DFT results

Crystal  Space group  System  Method  γ_surf [J/m2]
Sc2Y  C2/m  (100) slab, outermost layer Y, subsurface Sc  r2SCAN  1.2